crystal & symmetry & method & volume [Å³/atom] \\
\hline
α-NaFeO2-type SrHfN2 & R-3m & LDA & 13.7 \\